Simulation summary

| Crystal | Symmetry | System | Method | Remark | Result | lab value |
|---|---|---|---|---|---|---|
| NbZrSi | Pnma | (112) facet | r2SCAN meta-GGA | - | surface energy 2.30 J/m² | - |
| Cs2BaSi4 | P213 | no spin | r2SCAN meta-GGA | - | average volume per atom 35.8 Å³/atom | - |
| Rh₅Co₃ | P6₃/mmc | - | DFT (PBEsol) | - | bulk modulus B0 260 GPa | - |
| SnSrC | Cmmm | - | r2SCAN meta-GGA | - | E_f 0.04 eV per atom | - |
| Ni₂Mn | I4/mmm | compare: mixture | RPBE | - | V0 (RPBE) 11.77 Å³/atom; RPBE formation energy -0.111 eV per atom; highest RPBE on-site magnetic moment 3.14 Bohr magnetons | - |
| Ga₂PtCoO₆ | R3̄m | - | r2SCAN+U | - | E_f -1.48 eV per atom | - |
| IrTeO₆ | R3̄ | - | r2SCAN meta-GGA | - | energy gain of the lowest magnetic state found (collinear or noncollinear) over the trial's own order 0.0 meV per magnetic atom; non-collinear energy gain ΔE at fixed cell and atomic positions 0.0 meV per magnetic atom; stabilisation energy of non-collinear magnetic order with respect to the lowest-energy collinear order 0.0 meV per magnetic atom; energy gain of noncoplanar order over the lowest coplanar or collinear state 0.0 meV per magnetic atom; energy gain of the most stable spin configuration, collinear or otherwise, over ferromagnetic alignment 74 meV per magnetic atom; magnetisation with non-collinear order allowed 0.00 T | - |
| FeNa₃N₂ | Ia3̄ | - | r2SCAN meta-GGA | - | average volume per atom 12.7 Å³/atom | - |
| Ti2O3 | Fddd | - | HSE06 hybrid DFT | - | calculated bandgap energy 0.00 eV | Ti2O3 (corundum): band gap = 0.1 eV (approximate, low-temperature semiconducting phase) |
| Zn₃O₂ | P3m1 | - | r2SCAN meta-GGA | - | average volume per atom 13.6 Å³/atom | - |
| La₂Sr₂O₅ | C2/m | - | r2SCAN meta-GGA | - | average volume per atom 17.3 Å³/atom | - |
| ZrMnGeN₃ | P4/nmm | - | r2SCAN meta-GGA | - | calculated bandgap energy 0.00 eV | - |
| Au₄Cu₂La | Pnma | - | r2SCAN meta-GGA | - | E_f -0.45 eV per atom | - |
| PtSi₂O₆ | C2/c | - | r2SCAN meta-GGA | - | average volume per atom 11.4 Å³/atom | - |
| Co₂Sb₂O₅ | P2₁/c | - | r2SCAN+U+rVV10 | - | ρ 5.46 g/cm^3; decomposition energy (negative if stable) 132 meV atom⁻¹ | - |
| PdCoCrSrP₃ | Pc | - | r2SCAN meta-GGA | the magnetic order is undecided | highest magnetic moment on any atom 2.47 Bohr magnetons; saturation magnetisation μ_0M_s 0.20 T; Fermi-level spin polarization magnitude 6 %; energy of the lowest non-ferromagnetic order relative to the ferromagnetic state -6 meV per magnetic atom | - |
| MnAl8B18 | R-3m | double counting: following, bands: r2scan, kelvin: 600 | r2SCAN+DMFT at 600 K, paramagnetic | - | energy gap from paramagnetic DMFT 0.0 eV; largest dynamically screened local magnetic moment along a single axis in the paramagnetic phase (DMFT) 1.66 Bohr magnetons; largest instantaneous local magnetic moment along one axis from DMFT 2.34 Bohr magnetons | - |
| CuCr₂As₂ | P3m1 | - | r2SCAN+rVV10 | - | ρ 6.29 g/cm^3; decomposition energy (negative if stable) 189 meV atom⁻¹; crystal binding energy relative to isolated atoms 3.69 eV per atom; electronic density of states at the Fermi level N(EF) 0.31 per eV per atom | - |
| MoCoSrN₃ | P1̄ | - | r2SCAN meta-GGA | - | ρ 5.48 g/cm^3; decomposition energy (negative if stable) 119 meV atom⁻¹; crystal binding energy relative to isolated atoms 4.97 eV per atom | - |
| MnO₃ | P2/c | - | DFT (PBEsol) | - | ρ 4.26 g/cm^3; decomposition energy (negative if stable) 269 meV atom⁻¹; electronic density of states at the Fermi level N(EF) 0.54 per eV per atom | - |
| orthorhombic PbCaO₃ | - | - | DD-r2SCANH with spin-orbit coupling | - | calculated bandgap energy 2.17 eV | - |
| Mn₃Bi₂O₉ | I23 | - | r2SCAN+U | - | average volume per atom 12.3 Å³/atom | - |
| AlIn₂MnTi₄ | P4/mmm | (113) facet | r2SCAN meta-GGA | - | E_vac − EF 4.22 eV | - |
| MnHgCu₃AsO₆ | C2 | - | r2SCAN+U | - | highest magnetic moment on any atom 4.27 Bohr magnetons; saturation magnetisation μ_0M_s 0.00 T; energy of the lowest non-ferromagnetic order relative to the ferromagnetic state -1 meV per magnetic atom | - |